{"compound": "AuCuSiTe4Zn", "space_group": "I-4", "method": "HSE06+D3", "computed direct gap Eg^dir [eV]": 0.92, "calculated density [g/cm³]": 6.72, "formation energy with respect to competing phases [meV/atom]": 38}